Calculated properties

amorphous In-Ga oxide (In:Ga = 1:5), O atom (neighbours Ga at 1.84 Å (which has 4 O), Ga at 1.89 Å (4 O), Ga at 1.95 Å (5 O); 2.71 Å from the defect) at an O vacancy (charge 0; the missing O was bonded to 3 Ga; nearest metals Ga at 1.5 Å, Ga at 1.8 Å, Ga at 2.4 Å, Ga at 2.9 Å and In at 3.6 Å), 1 eV broadening, energy scale calibrated to ZnO's measured peak by r2SCAN with half a core hole (remark: such values missed their lab check; a learned potential made the glass) -> onset of the O K-edge absorption (where the cross-section reaches 0.25 Mb) 533.02 eV, centroid of the O K-edge absorption (over 528 to 548 eV) 539.12 eV, peak energy of the O K-edge absorption (the only peak) 535.4 eV
interstitial H in amorphous In-W-O with an In/W atomic ratio of 5/1, realization no. 4 of the 165-atom cell by r2SCAN + transition-state theory (remark: a learned potential made the glass; the activation energy is too high, to judge by measurements on In-Ga-Zn oxides) -> activation energy of the defect's diffusivity (charge +1, 100 to 400 °C) 1.20 eV, log10 of the diffusivity's Arrhenius prefactor in cm²/s (charge +1, 100 to 400 °C) -2.0
galena (PbS) in Fm-3m, Re on Pb's site by r2SCAN+rVV10 with HSE06 band edges (remark: a lower state may be missing; a further charge may be stable; this method missed its lab check) -> lowest stable charge 1 e
conversion of Ru(acac)2(CO)2* to co-adsorbed Ru(CH3C(O)CHC(CH2)O)(acac)(CO)2* and H* on Ru(0001) covered beforehand with 5.7 CO per nm², 1.59 nm² cell, acac: acetylacetonate by optB88-vdW//rev-vdW-DF2 (remark: the same calculation in rev-vdW-DF2 missed its lab check on clean surfaces' barriers; any barrier to entering the layer is left out) -> energy of the transition state relative to the gas-phase reactant -2.65 eV
diffusion of the Ti vacancy along the Σ17 (410)[001] symmetric tilt grain boundary in rock-salt TiN by RPBE (remark: not checked against measurements) -> migration barrier (along [001]) 2.84 eV, migration barrier (along [1-40]) 3.55 eV, migration barrier in the easiest direction minus the bulk's -0.69 eV, migration barrier in the easiest direction minus the bulk's, plus the segregation energy -1.23 eV
Nb2N (diniobium nitride) in No. 162, C at an interstitial site, preferred site, C from CH4 with H2 evolution by PBEsol on rescaled r2SCAN geometries (remark: not checked against measurements; the lowest interstitial has a host atom off its site, which may take a high barrier to reach; in the undisturbed crystal it would dissolve less, bind to vacancies more strongly and perhaps move faster) -> solution energy (without zero-point energy) 0.79 eV, solution energy (with zero-point energy from r2SCAN) 0.26 eV
SiH2Cl2_ad on the mixed Co–Si termination of CoSi(100) already covered by Si adatoms at an areal density of 13.7 nm⁻², surface cell area 1.17 nm² by RPBE//rev-vdW-DF2 (remark: the same calculation in rev-vdW-DF2 missed its lab check on clean surfaces) -> adsorption energy (negative if bound) 0.21 eV
reaction SiCH3* → CH3* + Si* on Si-terminated NbSi2(10-12) precovered with 9.8 C per nm², surface cell area 1.53 nm² by r2SCAN+rVV10//rev-vdW-DF2 (remark: the same calculation in rev-vdW-DF2 missed its lab check on clean surfaces' barriers; the surface itself rearranges; the layer rearranges into a lower form than its reference; the layer has a lower arrangement that the search missed; counts from the reactant's rearranged layer; the top may be too high, as its layer is in a higher form than the reactant's; the search may have missed a lower arrangement of the layer; may include a further rebuilding of the surface; the layer is metastable) -> activation barrier from the adsorbed reactant 1.83 eV